{"formula": "CuTeSeI", "sg": "P21/c", "case": "temperature: 600, bands: hse06, carriers: holes, doping: 19", "xc": "AMSET without the carriers' screening of phonons (r2SCAN's bands fitted to HSE06's, with spin-orbit coupling)", "hole mobility at 600 K (AMSET) [cm²/(V s)]": 3, "second-best-axis μ_p at 600 K computed with AMSET [cm²/(V s)]": 4, "relative contribution of polar optical phonons to hole scattering in the pure crystal at 600 K [%]": 92, "hole POP scattering rate at 600 K (undoped crystal) [per ps]": 229.8, "AMSET carrier mobility at a p-type doping level of 10¹⁹ cm⁻³ and T = 600 K [cm²/(V s)]": 3, "hole conductivity σ_p from AMSET (10¹⁹ holes/cm³, 600 K) [S/cm]": 5}
{"formula": "rhombohedral Bi₂GaAsTe₆", "sg": "R-3", "xc": "r2SCAN+rVV10", "ρ [g/cc]": 6.53, "signed distance to the hull of all other phases (positive above) [meV atom⁻¹]": 19, "crystal binding energy relative to isolated atoms [eV per atom]": 2.84}